Computed values

We ran HSE on RbSiF₅ (P-3m1) and found that its calculated minimum vertical gap between the valence and conduction bands is 8.00 eV.